Calculated properties

| compound | space group | case | method | calculated width of the largest electronic gap close to EF [eV] | calculated energy separation between the highest filled and lowest empty states [eV] |
|---|---|---|---|---|---|
| ThFr2At6 | Fm-3m | - | HSE12 | 3.780 | 3.780 |
| BeHg3Zn2Te6 | Cm | Bi substituting for Te (next to 1 Hg and 3 Zn), 1 in 18 | HSE06 | 0.848 | 0.000 |